Simulation summary

The neutral O vacancy (VO) in Er₂Si₂O₇ in C2/m, monoclinic (site 2c at 0 0 0.5, O-rich) was studied in DFT (r2SCAN), where its unrelaxed E_form equals 6.72 eV and its net magnetic moment change without the 4f contribution equals 0.0 Bohr magnetons.